Simulation summary

We ran mBJ on AlAuSe₂ (P4₂/m, tetragonal) and found that its theoretical energy gap is 3.38 eV. When Ag₂NaTlSe₂ (P3̄m1, trigonal) is calculated with HSE06, the theoretical energy gap is 0.70 eV. When Al₅Ga₂P₄Sb₃ (R3m, rhombohedral) (+1.5% biaxial strain in the (11-20) plane) is calculated with r2SCAN+rVV10, the volume per atom is 24.3 A^3/atom. When Mo2Ag2Cu (I4mm) (at 4 GPa) is calculated with r²SCAN, the a-axis lattice constant is 2.651 Å, the lattice constant c is 21.22 Å, the density is 10.49 g/cc, the mean nearest-neighbour (NN) spacing is 2.651 Å, the minimum first-shell distance around Cu is 2.651 Å and the maximum distance from Cu to its first-shell neighbors is 2.710 Å. When InRh₂Mg (P4/mmm, tetragonal) is calculated with PET-OMat-S (machine-learned potential), the polycrystalline shear modulus in the Voigt-Reuss-Hill approximation is 69.16 GPa, the aggregate Young's modulus Y (VRH) is 177.2 GPa, the single-crystal elastic constant C11 is 233.8 GPa, the single-crystal elastic constant C12 is 68.04 GPa, the single-crystal elastic constant C13 is 101.4 GPa and the single-crystal elastic constant C33 is 204.3 GPa. We ran AM05+U on ScCrCu₂O₄ (P2/m, monoclinic) (on the lattice of Cu2CrGaO4) and found that its maximum atom-resolved spin moment is 2.989 μB. We ran PBEsol on Ag2CuSbO4 (P1) and found that its volume per atom is 14.2 A^3/atom. When HgK₂Br₄ (C2/m, monoclinic) is calculated with SOGGA (remark: doubtful: it includes the strain energy of another functional's geometry), the E_f is -1.27 eV per atom. Experimentally, HgK2Br4 (phase not stated) has a formation enthalpy of -963.6 kJ/mol. We ran r2SCAN+D3(BJ) on InScZnLi₂Se₄S (Cm, monoclinic) and found that its average high-frequency dielectric constant is 5.254 and its mean long-wavelength refractive index is 2.292. We ran PET-OMAD-S (machine-learned potential) on CuAlTe2 (I-42d) (at 0.5 GPa) and found that its volume per atom is 26.7 A^3/atom. When CrB-type YGe (-3.6% uniaxial strain along [100]) is calculated with PBEsol, the volume per atom is 21.7 A^3/atom. When CuBiTiS4 (Imma) is calculated with PET-OMat-S (machine-learned potential), the volume per atom is 21.2 A^3/atom. When SnCdSeO₆ (P312, trigonal) is calculated with SevenNet-l3i5 (machine-learned potential), the E_f is -1.02 eV per atom. When Mn₆MgSe₅Te₂ (R3m, rhombohedral) is calculated with HSE06 (remark: not the ground state), the maximum atom-resolved spin moment is 4.644 μB. When VZr₂N (Immm, orthorhombic) is calculated with LAK, the density of states within about 0.2 eV of the Fermi energy is 0.927 states/eV per atom and the mean magnitude of the group velocity on the Fermi surface is 2.255 10⁵ m/s. We ran SOGGA on ZnYCdCa (P4mm, tetragonal) (on the lattice of CaMgYZn) and found that its density of states within about 0.2 eV of the Fermi energy is 0.775 states/eV per atom and its mean magnitude of the group velocity on the Fermi surface is 3.586 10⁵ m/s.